Simulation summary

ScTaOs2 (space group Fm-3m), (110) face by r²SCAN → surface energy σ 2.9 J m-2
Ca8La8Mn7Fe8ScO48 (space group P1) by r²SCAN+U → mean atomic volume 11 Å^3/atom
Na2CdSiO4 (space group I-42m) by r²SCAN for the defects, against the other code's G0W0 band edges → p-type Fermi-level pinning energy relative to the G₀W₀ valence band maximum 2.28 eV, n-type dopability limit EC − EF (EC from one-shot GW) 0.28 eV
Ba2MgMoO6 (space group Fm-3m), (110) face by r²SCAN+U → VBM depth below vacuum 5.6 eV
Mn3WO6 (space group R-3), neutral W vacancy by r²SCAN → change in total cell magnetization due to one vacancy 2 μB
BaPt3Cu2 (space group P6/mmm), (11-20) face by r²SCAN → workfunction 3.9 eV
C6O2N4F6 (space group P2_1/c) by r²SCAN+rVV10 → bulk modulus 13 GPa
TiVRe2 (space group Fm-3m) by r²SCAN → bulk modulus 273 GPa
AgC6F5 (space group Cmcm), neutral Ag vacancy by r²SCAN+rVV10 → change in total cell magnetization due to one vacancy 0.00 μB
La3ZnO6 (space group Cmc21) by r²SCAN → theoretical density 6.02 g/cc, formation energy with respect to competing phases 89 meV atom⁻¹, crystal binding energy relative to isolated atoms 6.05 eV atom⁻¹
CaCd3Zn8Te12 (space group P1) by HSEsol → calculated energy band gap 2.0 eV
Cu2HfSe3 (space group C2/m) by an optimally tuned hybrid with spin-orbit coupling → calculated energy band gap 1.4 eV
Ce4AsS3 (space group I4/mmm), face: (0 0 1) by GGA-PBEsol → weighted surface energy of the Wulff shape 0.83 J m-2, degree of flatness of the equilibrium particle shape 1, elongation ratio of the Wulff shape 1.02, ΔEf (5 nm particle) -1.722 eV atom⁻¹, A({001})/A_total from the Wulff construction 32.9 %
Mg8Hg3ZnSe12 (space group P1) by HSEsol → mean atomic volume 26 Å^3/atom
Pd3Ag5 (space group Cmmm) by r²SCAN → rigidity modulus 38 GPa, Young's modulus (Y) 103 GPa
Fe2GeO4 (space group Fd-3m), start: r²SCAN+U by spin-polarised G₀W₀@r²SCAN+U (with r²SCAN+U's spin-orbit coupling added) → separation between the conduction band edge and the lowest unoccupied d state (G0W0+SOC, r2SCAN+U starting point) 1.27 eV
Ba(O2)2 (barium superoxide) (space group P-1), (10-1) face by r²SCAN → surface energy σ 0.2 J m-2
Cs2Mo3O10 (space group C2/c) by HSE06 → net magnetization 0.0 μ_B/atom
TiGaGe (space group Cmcm), (151) surface by r²SCAN → surface energy σ 1.3 J m-2
CaZn7O8 (space group Cm) by HSE06 → mean atomic volume 13 Å^3/atom
GaAl3N4 (space group Pm) by r²SCAN → rigidity modulus 127 GPa, Young's modulus (Y) 317 GPa
Ba2RhGa (space group R3m) by r²SCAN+rVV10 → formation enthalpy -0.5 eV atom⁻¹
ordered In0.5Al0.5Bi (space group I-42d), (116) face by r²SCAN+rVV10 → surface energy σ 0.6 J m-2
Rh2Ge3 (space group P6_3/mmc) by r²SCAN → formation enthalpy -0.3 eV atom⁻¹
YHf3Ir2 (space group Pmc2_1), (021) face by r²SCAN → surface energy σ 1.8 J m-2
Nb2B (space group I4/mcm) by r²SCAN → formation enthalpy -0.5 eV atom⁻¹
Ca3Au2Bi2 (space group Immm), (110) face by r²SCAN → workfunction 3.7 eV
BaRh2Zn3 (space group Cmcm) by r²SCAN+rVV10 → elongation ratio of the Wulff shape 1.1, degree of flatness of the equilibrium particle shape 1.04, surface area fraction of the dominant form on the equilibrium crystal shape 26 %, weighted surface energy of the Wulff shape 1.24 J m-2, ΔEf (5 nm particle) -0.229 eV atom⁻¹, equilibrium crystal shape (ECS) sphericity Ψ 0.96
Ni3In (space group P6_3/mmc) by r²SCAN+rVV10 → net magnetization 0.0 μ_B/atom
ScAg2Cd (space group Fm-3m), (110) face by r²SCAN → workfunction 4.0 eV
MnTa2Te6 (space group C2/m), (20-1) face by r²SCAN+rVV10 → surface energy σ 0.2 J m-2
Y6Se2S3 (space group C2/m) by r²SCAN → calculated energy band gap 0.0 eV